{"formula": "SiC", "sg": "P63mc", "case": "Cu on Si's site at the threading edge (a-type) dislocation, 4H polytype, Burgers vector 1/3⟨11-20⟩, line along [0001], glide plane (1-100), lowest core structure found, one defect per 10.1 Å of line", "xc": "r²SCAN", "remark": "not checked against measurements", "charge transition level ε(0/-1) at the dislocation core, relative to the bulk VBM [eV]": 0.88, "ε(+1/0) − E_VBM in the bulk [eV]": 0.01, "ε(0/-1) − E_VBM in the bulk [eV]": 0.99, "ε(-1/-2) − E_VBM in the bulk [eV]": 1.63, "ε(-2/-3) − E_VBM in the bulk [eV]": 2.32}